Calculated properties

| Formula | Space group | Case | Method | Remark | Energy relative to the C222 order with 67% unlike pairs [meV/atom] |
|---|---|---|---|---|---|
| TiSi2O6 | C222 | P2 order with 33% unlike pairs | HSE | doubtful: it includes the strain energy of another functional's geometry | 14.59 |